According to DFT-r2SCAN, LaPbTlF6 (Imm2, #44) has a volumetric mass density of 6.78 g/cm3 and a decomposition energy (negative if stable) of 39 meV atom⁻¹.
At the r2SCAN+rVV10 level, InCa2N (Cmcm, #63) shows a volumetric mass density of 4.01 g/cm3, a decomposition energy (negative if stable) of -17 meV atom⁻¹, a cohesive energy of the solid of 3.84 eV/atom and a Fermi-level density of states of 0.28 per eV per atom. In experiments on InCa2N (orthorhombic), the density is 3.915 g/cm³ (single crystal, 160 K, X-ray density from lattice parameters).